## Hf6CoGa2 (space group P-62m)
DFT (r2SCAN) results
site-averaged Co spin moment (incl. induced contributions): 0.36 Bohr magnetons

## YNi4Rh (space group Cmmm)
DFT (r2SCAN) results
site-averaged Rh spin moment (incl. induced contributions): 0.28 Bohr magnetons

## V<sub>2</sub>Ni<sub>9</sub>Sn (space group P4/mmm)
DFT (r2SCAN) results
site-averaged V spin moment (incl. induced contributions): 0.77 Bohr magnetons

## NbVO<sub>4</sub> (space group Cmm2)
r2SCAN+U results
site-averaged V spin moment (incl. induced contributions): 2 Bohr magnetons

## NiIr<sub>4</sub> (space group I4/m)
DFT (r2SCAN) results
site-averaged Ni spin moment (incl. induced contributions): 1.21 Bohr magnetons

## Ca<sub>5</sub>AgO<sub>6</sub> (space group C2/m)
DFT (r2SCAN) results
site-averaged Ag spin moment (incl. induced contributions): 1 Bohr magnetons

## C10H8MnN6O4S2 (space group P-1)
r2SCAN+rVV10 results
site-averaged Mn spin moment (incl. induced contributions): 5 Bohr magnetons

## Y<sub>2</sub>Cu<sub>2</sub>O<sub>5</sub> (space group C2/m)
DFT (r2SCAN) results
site-averaged Cu spin moment (incl. induced contributions): 0.64 Bohr magnetons

## Mg3MnTe4 (space group P-4m2)
DFT (r2SCAN) results
site-averaged Mn spin moment (incl. induced contributions): 4.9 Bohr magnetons

## Na3Cr3VO8 (space group C2)
r2SCAN+U results
site-averaged V spin moment (incl. induced contributions): 1 Bohr magnetons

## La8CoPt2 (space group C2/m)
DFT (r2SCAN) results
site-averaged Co spin moment (incl. induced contributions): 0.15 Bohr magnetons

## C<sub>14</sub>H<sub>22</sub>CoN<sub>4</sub>O<sub>12</sub> (space group P-1)
r2SCAN+rVV10 results
site-averaged Co spin moment (incl. induced contributions): 3 Bohr magnetons

## AgZn<sub>3</sub>F<sub>8</sub> (space group Cm)
DFT (r2SCAN) results
site-averaged Ag spin moment (incl. induced contributions): 1 Bohr magnetons

## BaCoRuO5 (space group P-1)
DFT (r2SCAN) results
site-averaged Co spin moment (incl. induced contributions): 3.45 Bohr magnetons

## BiPd<sub>2</sub>F<sub>8</sub> (space group C2/m)
DFT (r2SCAN) results
site-averaged Pd spin moment (incl. induced contributions): 0.44 Bohr magnetons

## BaLaNiTe3 (space group Cmcm)
r2SCAN+rVV10 results
site-averaged Ni spin moment (incl. induced contributions): 1 Bohr magnetons

## YMnCrO₆ (space group P-31c)
r2SCAN+U results
site-averaged Mn spin moment (incl. induced contributions): 3 Bohr magnetons
site-averaged Cr spin moment (incl. induced contributions): 1 Bohr magnetons

## 2H-BaCoO3 (space group P63/mmc)
r2SCAN+U results
site-averaged Co spin moment (incl. induced contributions): 1 Bohr magnetons

## Ca2AgF6 (space group P42/mnm)
DFT (r2SCAN) results
site-averaged Ag spin moment (incl. induced contributions): 1 Bohr magnetons

## NiMnO<sub>2</sub>F<sub>2</sub> (space group P2/c)
r2SCAN+U results
site-averaged Ni spin moment (incl. induced contributions): 2 Bohr magnetons
site-averaged Mn spin moment (incl. induced contributions): 3 Bohr magnetons

## bartelkeite (PbFeGe<sub>3</sub>O<sub>7</sub>(OH)<sub>2</sub>·H<sub>2</sub>O)
r2SCAN+U results
site-averaged Fe spin moment (incl. induced contributions): 4 Bohr magnetons

## Sr<sub>2</sub>CoZrO<sub>6</sub> (space group Fm-3m)
r2SCAN+U results
site-averaged Co spin moment (incl. induced contributions): 1 Bohr magnetons

## BaNd2CuO5 (space group P4/mbm)
r2SCAN+U results
site-averaged Cu spin moment (incl. induced contributions): 1 Bohr magnetons

## ErCr<sub>4</sub>Al<sub>8</sub> (space group I4/mmm)
DFT (r2SCAN) results
site-averaged Cr spin moment (incl. induced contributions): 2.95 Bohr magnetons

## CuZrI<sub>6</sub> (space group C2)
r2SCAN+U+rVV10 results
site-averaged Cu spin moment (incl. induced contributions): 1 Bohr magnetons

## Sr2Fe2P2N (space group C2/m)
DFT (r2SCAN) results
site-averaged Fe spin moment (incl. induced contributions): 3.27 Bohr magnetons

## SrLaMnWO6 (space group I-4)
DFT (r2SCAN) results
site-averaged Mn spin moment (incl. induced contributions): 4.79 Bohr magnetons
site-averaged W spin moment (incl. induced contributions): 0.89 Bohr magnetons

## SrEuI4 (space group P2/m)
r2SCAN+U results
site-averaged Eu spin moment (incl. induced contributions): 6.96 Bohr magnetons

## PbNiIO<sub>6</sub> (space group P312)
DFT (r2SCAN) results
site-averaged Ni spin moment (incl. induced contributions): 1 Bohr magnetons

## Na3Fe2Br8 (space group C2/m)
DFT (r2SCAN) results
site-averaged Fe spin moment (incl. induced contributions): 4.49 Bohr magnetons

## Zr<sub>2</sub>Cu<sub>2</sub>Ga (space group Immm)
DFT (r2SCAN) results
site-averaged Zr spin moment (incl. induced contributions): 0.54 Bohr magnetons

## RbFeF3 (space group Cmmm)
r2SCAN+U results
site-averaged Fe spin moment (incl. induced contributions): 4 Bohr magnetons